Simulation summary

[r2SCAN with HSE06 band edges] rhombohedral barium tungsten oxide (Ba3W2O9) (space group R-3c, no. 167), Y substituting for Ba (Y_Ba), optimal growth conditions for forming the defect (remark: further charges may be stable): E_form (E_F at midgap) = 1.67 eV
[r2SCAN with HSE06 band edges] Ga4SiO8 (space group C2/m), Ga on Si's site, in the growth that favours it most (remark: further charges may be stable): E_form (E_F at midgap) = -0.38 eV